First-principles data

Within Boltzmann equation in r2SCAN, with Si's mass set to 72.6, FeSi-type ruthenium monosilicide (temperature: 300, grain: 50, mass of: Si, mass: 72.6) is found to have a mean lattice thermal conductivity in grains of 50 nm at 300 K by the Boltzmann equation in r2SCAN, with one element's mass changed of 6.19 W/(m K).
Within Boltzmann equation in r2SCAN, with In's mass set to 45, the scandium indium sulfide ScInS₃ (I4₁/amd) (temperature: 300, grain: 50, mass of: In, mass: 45.0) is found to have a mean lattice thermal conductivity in grains of 50 nm at 300 K by the Boltzmann equation in r2SCAN, with one element's mass changed of 1.87 W/(m K).
cubic antiperovskite Sr₃BiN (temperature: 300, grain: 50, mass of: Sr, mass: 40.1) was studied in Boltzmann equation in r2SCAN, with Sr's mass set to 40.1, where its mean lattice thermal conductivity in grains of 50 nm at 300 K by the Boltzmann equation in r2SCAN, with one element's mass changed equals 2.59 W/(m K).